Crystal, Symmetry, Case, Theory, Distance from Mg to N (the nearest N) [Å], Stretching force constant between Mg and N (the nearest N) [eV/Å²], Distance from Mg to B (the nearest B) [Å], Stretching force constant between Mg and B (the nearest B) [eV/Å²], Distance from Mg to N (the 2nd to 3rd nearest N) [Å], Stretching force constant between Mg and N (the 2nd to 3rd nearest N) [eV/Å²]
BN, F-43m, "interstitial Mg, neutral", r2SCAN meta-GGA, 1.77, 24.6, 1.85, 20.5, 1.86, 14.5